an antiparallel bilayer of HfSe2 with its upper layer shifted 1/6 of the cell's long diagonal from AbC CbA stacking, at -4% biaxial strain, sites lettered from the bottom, anions in capitals, AbC AcB is at 1/3 by r²SCAN+rVV10 (remark: not checked against measurements) -> stacking energy ΔE_stack relative to the AbC AcB registry 39.78 meV per unit cell, vertical separation between the closest atomic planes of neighboring layers 3.461 angstrom, electrostatic potential step Δφ across the slab (vacuum above minus below) 17.5 mV
gas-phase reaction Si(CH3)3(NHSi(CH3)3) + C6H5OH → Si(CH3)3(OC6H5) + Si(CH3)3(NH2), second reactant: a molecular model of a phenolic hydroxyl; surface modeled: an oxidised carbon mask, or a resist by ωB97X-D3(BJ) -> ΔSr(T = 298 K, P = 1 bar) 7.3 J/(mol K), ZPE contribution to the enthalpy of reaction -1.4 kJ/mol
the reaction (Cp)* → CHCHCHCHCH* on Ru(10-11) by harmonic transition-state theory on RPBE//rev-vdW-DF2 -> log10 k_fwd (s⁻¹) at 200 °C 7.2, log10 k_fwd (s⁻¹) at 300 °C 8.2, log10 k_fwd (s⁻¹) at 400 °C 9.0, log₁₀ of the backward rate constant kb (s⁻¹) at 300 °C 6.8
N_ad on the S-terminated surface of free-standing monolayer MoSSe (Janus 2H) by HSE06 (remark: the same atoms are lower as another defect; such sites, shapes and spins missed their lab check) -> μ_spin, net, at charge -1 0.0 Bohr magnetons, nearest-neighbor N–S distance in charge state -1 1.47 angstrom, vertical distance of N above the outermost atomic plane, charge -1 1.50 angstrom, Bader (QTAIM) charge of the N atom, q = -1 -1.35 e
an extra Na atom in amorphous ZrO2, charge +1, Fermi level at mid-gap, mean over cells' lowest sites by r²SCAN+rVV10 on r²SCAN geometries (remark: not checked against measurements; a learned potential made the glass) -> E_sol (ref. bulk Na) -2.46 eV, solution energy with a gas-phase Na atom as reference -3.60 eV
the gas-phase dissociative ionization e⁻ + nPrCHO → CH2CHO⁺ (rearranged) + C2H5 + 2 e⁻, parent molecule: butanal by r²SCAN-D4//ωB97X-D3(BJ) -> reaction threshold energy from thermochemistry at 0 K 12.33 eV
methyl-terminated amorphous SiO₂ with residual OH (2.8 Si-CH₃ and 1.4 OH per nm²), a model of SiOCH, reaction O-H* + RuCpEt(CO)2 → O-Ru(C5H5)(CO)2* + C2H6 (RuCpEt(CO)2 = dicarbonyl(cyclopentadienyl)(ethyl)ruthenium) at a full inhibitor layer of bis(dimethylamino)dimethylsilane (bound by SiMe2(NMe2)2 + H* → SiC4H12N* + C2H7N; 0.7 per nm²), 1.45 nm² cell, gas at 10 Pa by transition-state theory on optB88-vdW//r²SCAN+rVV10 (remark: not checked against measurements; an unconfirmed saddle; one patch of a glass that a learned potential made; the slab may have a lower form; with estimated vibrations) -> log10 of the surface reaction rate constant relative to the adsorbed state, k in s⁻¹, T = 250 °C -7.6
pristine TiN(100), reaction Ru(EtCp)(dmpd) → Ru(dmpd)* + EtCp* (Ru(EtCp)(dmpd) = (2,4-dimethylpentadienyl)(ethylcyclopentadienyl)ruthenium) at a full inhibitor layer of pyridine (bound by pyridine → C5H4N* + ½ H2; 4.5 per nm²), 1.78 nm² cell by r²SCAN+rVV10 (remark: not checked against measurements; from a constrained structure, not a true saddle) -> apparent barrier (transition state vs. separated reactants) 7.24 eV, surface reaction barrier starting from the adsorbed state 7.88 eV, shift of the transition-state energy by the inhibitor, inhibited less uninhibited surface, each at its best site 6.97 eV
Si₀.₅Ge₀.₅(100)-(2×1) with one H per dimer atom, after Cl substitution of 0.8 H per nm², 1.23 nm² cell by HSE06//r²SCAN+rVV10 (remark: one random arrangement of the alloy; r2SCAN+rVV10 missed its lab check on level shifts) -> slab VBM vs. vacuum -5.45 eV, slab EC relative to the vacuum level -3.61 eV
gas-phase oxygen transfer Ir(acac) + N2O → IrO(acac) + N2, acac: acetylacetonate by ωB97X-D3(BJ) -> r_Ir–O (new bond in product 1) 1.70 angstrom, Ir-O Mayer BO (bond formed, product 1) 2.07, net atomic charge of Ir in the first product by Hirshfeld partitioning 0.32 e
an O vacancy in amorphous InGaZnO4 (cooled at 3 K/ps), mean over samples by HISS + transition-state theory with r²SCAN prefactors (remark: a learned potential made the glass; not checked against measurements) -> Ea(D) of the defect (q = +2, 100–400 °C) 1.75 eV
structural model 2 of the Si(001)/SiO₂ interface, Si dangling bond (backed by three Si, a centre of the Pb family) near the interface, 1.2 Å into the Si from interface 2, total charge 0, reaction: Si• + H2 → Si-H + H by HSE06 (remark: one path at one site in one model; the released atom ends up bonded, not free; this method missed its lab check) -> forward reaction barrier 0.47 eV, reverse barrier 0.60 eV, reaction energy -0.13 eV